Calculated properties

r²SCAN run on Si, C substitutional next to the Ni interstitial, charge state 0, Cs symmetry (remark: further local modes may be missing) finished: ⟨d(C–Si)⟩ (defect C, 4 neighbors, 64-site cell, 1 k-point) = 2.015 Å, total spin magnetic moment = 0 μ_B